RaSrMnWO6 [F-43m] by HSE06 → calculated band-gap energy 3.23 eV
Pd8AlGe2 [C2/m] by r2SCAN → calculated band-gap energy 0.00 eV